Computed values

When Pt5S4Se3Te3 (space group P3m1, no. 156) is calculated with SOGGA (remark: doubtful: the average over energy may be far from the value at the Fermi level itself, and can even change the other way), the density of electronic states g(E) within roughly 0.4 eV on either side of the Fermi level is 0.299 states/eV per atom.
We ran vdW-DF2 on a substitutional phosphorus impurity at the sulfur site (P_S) (site 2 of 3) in TiZr2S6 (space group P-3m1, no. 164) (substituted fraction x = 1/24) (remark: doubtful: the moment doesn't fit the electron count, so bands are partly filled on this k-mesh) and found that its M_tot per cell is 0.569 Bohr magnetons and its maximum atom-resolved spin moment is 0.094 Bohr magnetons.